DFT results

TPSS gives Ca2CoSn8 (P4/mmm) a density of states within about 0.4 eV of the Fermi level of 0.455 states/eV per atom.

SOGGA gives PtAu4Ag (Cmmm) a density of states within about 0.4 eV of the Fermi level of 0.320 states/eV per atom.

LDA gives the neutral Sr vacancy in Sr₆Ga₅N (R3̄c) (24-atom supercell) a density of states within about 0.4 eV of the Fermi level of 0.381 states/eV per atom.

r2SCAN+rVV10 predicts that the neutral Mn vacancy in MnAu₂Al (P4/mmm) (32-atom supercell) (remark: not the ground state) has a density of states within about 0.4 eV of the Fermi level of 0.387 states/eV per atom, a spin polarisation near the Fermi level of -24.86 %, a net spin moment of the cell of 29.87 μB and a largest spin moment on one atom of 4.307 μB.

r²SCAN gives neutral N in an interstitial position in Mo₄Pt₃Ag (Cmm2) (32-atom supercell) a density of states within about 0.4 eV of the Fermi level of 0.594 states/eV per atom.

rVV10 gives a Nb dopant on a W site (next to 6 Te) in ordered WVS₂.₅Te₁.₅ (P3m1) (1 out of 6) a density of states within about 0.4 eV of the Fermi level of 0.472 states/eV per atom, a spin polarisation near the Fermi level of -17.98 %, a net spin moment of the cell of 4.745 μB and a largest spin moment on one atom of 0.809 μB.

GGA-PBEsol predicts that Nb4PdPt3Ge4 (Pm) has a density of states within about 0.4 eV of the Fermi level of 0.626 states/eV per atom, a shear modulus (Hill average) of 69.17 GPa, a Young's modulus (Hill average) of 187.1 GPa, a highest zone-centre vibration of the computed cell of 277.3 cm⁻¹, an energy of mixing from NbPtGe and NbPdGe in the Pnma structure of -3.373 meV/atom and a Poisson's ratio (Hill average) of 0.352.

r²SCAN gives Zr3TiN4 (P-1) a density of states within about 0.4 eV of the Fermi level of 0.378 states/eV per atom.

GGA-PBEsol predicts that Re3PtFe4 (Fmm2) has a density of states within about 0.4 eV of the Fermi level of 0.984 states/eV per atom and an energy of mixing from ReFe and PtFe in the Pmma structure of 32.60 meV/atom.

GGA-PBEsol predicts that a neutral Mn-on-Au antisite defect (site 6 of 7) in MnAu₁₄Ge (Amm2) (32-atom supercell) has a density of states within about 0.4 eV of the Fermi level of 0.392 states/eV per atom, a spin polarisation near the Fermi level of -14.79 %, a net spin moment of the cell of 12.16 μB and a largest spin moment on one atom of 4.138 μB.

r2SCAN+rVV10 predicts that the neutral Zn vacancy (site 3 of 3) in Sr₄Zn₃Si (Pmm2) (32-atom supercell) has a density of states within about 0.4 eV of the Fermi level of 0.701 states/eV per atom.

BEEF-vdW predicts that Cd substituting for Au in Ti3Co2Au3 (P-62m) (1 in 9) has a density of states within about 0.4 eV of the Fermi level of 0.767 states/eV per atom.

GGA-PBEsol gives a Mn dopant on a Cr site in CrFeIr₂ (Pmm2) (1 out of 8) (remark: doubtful) a density of states within about 0.4 eV of the Fermi level of 0.887 states/eV per atom, a spin polarisation near the Fermi level of 1.35 %, a net spin moment of the cell of 2.464 μB and a largest spin moment on one atom of 1.714 μB.

GGA-PBEsol predicts that a Cd dopant on a Ga site (next to 6 Co and 2 Fe) in FeCo₅Ga₆ (C2/m) (1 out of 12) has a density of states within about 0.4 eV of the Fermi level of 0.585 states/eV per atom.

optPBE-vdW predicts that Sr₃Zn₃Si₂Ge (R32) has a density of states within about 0.4 eV of the Fermi level of 0.361 states/eV per atom and an energy of mixing from SrZnSi and SrZnGe in the P-6m2 structure of -0.125 meV/atom.

MS0 gives a Pt dopant on a Cu site (site 1 of 3) in AuCu₆Sn₅ (P6̄m2) (1 out of 18) a density of states within about 0.4 eV of the Fermi level of 0.352 states/eV per atom.

MS-PBEl predicts that AgPdAuSn₄ (P2/m) has a density of states within about 0.4 eV of the Fermi level of 0.372 states/eV per atom.

BEEF-vdW gives TaSn₃SSe₇ (Pm) a density of states within about 0.4 eV of the Fermi level of 0.213 states/eV per atom.

r2SCAN+D3(BJ)-ATM+SOC predicts that Nb₂VWC₃ (R3m) has a density of states within about 0.4 eV of the Fermi level of 0.389 states/eV per atom.

HSE06 predicts that Ni7Ge4 (P-6m2) has a density of states within about 0.4 eV of the Fermi level of 0.383 states/eV per atom.

GGA-PBEsol gives Ti₃MoCo₂Si₃ (Amm2) a density of states within about 0.4 eV of the Fermi level of 0.566 states/eV per atom.

BEEF-vdW predicts that Au3Al2 (Pnma) has a density of states within about 0.4 eV of the Fermi level of 0.236 states/eV per atom.

GGA-PBEsol gives a Li dopant on a Fe site in FeIn₂Se₄ (I4̄2m) (1 out of 5) a density of states within about 0.4 eV of the Fermi level of 0.295 states/eV per atom, a spin polarisation near the Fermi level of -82.37 %, a net spin moment of the cell of 17 μB and a largest spin moment on one atom of 3.263 μB.

GGA-PBEsol gives Y₉Al₃S₂O (P3̄m1) a density of states within about 0.4 eV of the Fermi level of 0.594 states/eV per atom, a shear modulus (Hill average) of 43.62 GPa, a Young's modulus (Hill average) of 110.3 GPa, a highest zone-centre vibration of the computed cell of 437.8 cm⁻¹, a Poisson's ratio (Hill average) of 0.264 and a longitudinal speed of sound in a polycrystal of 5.549 km/s.

GGA-PBEsol gives ZrCu₃ (C2/m) a density of states within about 0.4 eV of the Fermi level of 0.873 states/eV per atom.

HSE06 predicts that a neutral N-on-Ga antisite defect in Hf₄GaN₂ (P2₁/m) (28-atom supercell) has a density of states within about 0.4 eV of the Fermi level of 0.229 states/eV per atom.

rMGGAC predicts that Pt4S3Se3Te2 (Cm) has a density of states within about 0.4 eV of the Fermi level of 0.218 states/eV per atom.

r²SCAN gives a neutral Cr-on-Ga antisite defect in CrGaAl₂ (I4/mmm) (32-atom supercell) a density of states within about 0.4 eV of the Fermi level of 0.334 states/eV per atom, a spin polarisation near the Fermi level of 10.22 %, a net spin moment of the cell of 3.394 μB and a largest spin moment on one atom of 3.284 μB.

r²SCAN gives a neutral Ta-on-Mo antisite defect (site 1 of 7) in Ta₂Mo₁₃ (P1̄) (30-atom supercell) a density of states within about 0.4 eV of the Fermi level of 0.499 states/eV per atom.

GGA-PBEsol gives CaYNi₂As₂ (P6₃/mmc) a density of states within about 0.4 eV of the Fermi level of 0.555 states/eV per atom.

GFN1-xTB (tight binding) gives the neutral Ge vacancy (site 11 of 14) in ordered Sn₀.₁₂₅Ge₀.₈₇₅ (Pm) (32-atom supercell) a density of states within about 0.4 eV of the Fermi level of 0.261 states/eV per atom.

GGA-PBEsol predicts that an Al dopant on a Ge site (site 1 of 5) in VMo₃Ge₅Si₃ (Pm) (1 out of 10) has a density of states within about 0.4 eV of the Fermi level of 0.365 states/eV per atom.